First-principles data

r2SCAN-D4//ωB97X-D3(BJ) run on dissociative ionization of gas-phase YI3 by electron impact to give YI2⁺ + I + 2e⁻ (remark: not checked against measurements) finished: thermochemical threshold energy at 0 K = 10.30 eV
PBE0-D3(BJ)//ωB97X-D3(BJ) run on Br⁻ formation from gaseous SBr2 by electron-induced ion-pair dissociation, leaving SBr⁺ (remark: not checked against measurements) finished: thermochemical threshold energy at 0 K = 8.15 eV
CCSD(T)//ωB97X-D3(BJ) run on gas-phase dissociative ionization e⁻ + SnH3(SiMe3) → SnH3⁺ + SiMe3 + 2 e⁻ (remark: not checked against measurements) finished: thermochemical threshold energy at 0 K = 10.59 eV
ωB97M-V//ωB97X-D3(BJ) run on gas-phase dissociative ionization e⁻ + Mo(NMe2)2 → Mo(NMe2) + NMe2⁺ + 2 e⁻ (remark: not checked against measurements; a ground state's spin is unsure; the ion is taken intact, though it has a lower isomer) finished: thermochemical threshold energy at 0 K = 11.94 eV